First-principles data

1. CrPt<sub>5</sub>As (P4/mmm): WC magnetic moment 0.46 μB/atom